At the MACE-MPA-0 (machine-learned potential) level, Ca3Mg3Pd5AuGa6 (P31m) (middle pair) shows a pair interaction energy (negative = attractive) of 0.029 eV.

According to r²SCAN, a (11-20)-oriented surface of CsSrSbBr6 (P312, trigonal) (d_slab = 11.4 Å) (remark: doubtful: the cells may differ in a second way, such as a distortion that only some of them made, so their differences needn't come from the stated change) has a conduction band minimum below the vacuum level of 3.9 eV.

According to HSE06+D3, Bi3SbS8 (Cm, monoclinic) has a density of 5.767 g cm⁻³, a mean NN distance of 2.383 angstrom, a cell length a of 15.65 angstrom, a lattice parameter b of 3.989 angstrom, a lattice constant c of 11.56 angstrom and a β (conventional cell) of 126.6 °.

At the HSE06 level, a (110)-oriented surface of MgPtAgGa (F-43m, cubic) (d_slab = 4.5 Å) (remark: doubtful) shows a near-Fermi-level density of states (DOS, window half-width ≈ 0.2 eV) of 0.410 states/eV per atom.

According to r²SCAN, a neutral aluminum monovacancy in Zn7Al (Fm-3m, cubic) (calculated in a cell of 32 atoms) has an avg. 1NN radial relaxation around the defect (+ outward, − inward) of -0.057 angstrom and a largest host-atom relaxation distance of 0.057 angstrom.

According to r²SCAN, a germanium substitutional on silicon in Mg2Pd3Si (R-3m, rhombohedral) (1 out of 4) has a near-Fermi-level density of states (DOS, window half-width ≈ 0.4 eV) of 0.243 states/eV per atom.

At the EAM (force field) level, W2PtPd3 (Pmm2, orthorhombic) shows a volume per atom of 16 Å³/atom.

According to HISS, a sheet of RhBr3 (C2/m) (2 layers) has a conduction band minimum below the vacuum level of 4.2 eV.

According to sX-LDA, Ga5As4Sb (I-4, tetragonal) has a calculated Eg^dir of 0.896 eV.

According to HSE06, a tungsten substitutional on tantalum (site 2 of 2) in Ta3Mo8 (C2/m, monoclinic) (1 out of 9) has a near-Fermi-level density of states (DOS, window half-width ≈ 0.4 eV) of 0.383 states/eV per atom.

According to r²SCAN+rVV10, ZrNbSe3Te (Pm, monoclinic) has a near-Fermi-level density of states (DOS, window half-width ≈ 0.4 eV) of 0.491 states/eV per atom, a G_VRH of 26.02 GPa, a Young's modulus E in the Hill approximation of 63.24 GPa and a Hill-averaged Poisson ratio of 0.215.

At the r²SCAN level, a (100)-oriented surface of Al4PAs2Sb (I-42m, tetragonal) (d_slab = 8.6 Å) shows a conduction band minimum below the vacuum level of 4.8 eV.